RPBE//rev-vdW-DF2 run on surface reaction Si3H8* → SiH3SiH2SiH2* + H* over CoSi(100) (Co/Si termination) at an iPr-amd coverage of 1.3 per nm², 1.56 nm² cell, iPr-amd: N,N'-diisopropylacetamidinate (remark: no saddle, as the path falls straight to the products) finished: ΔE from the separately adsorbed products to the top of the proposed path = 0.18 eV, maximum energy along the proposed reaction path, relative to the gas-phase reactant = -0.89 eV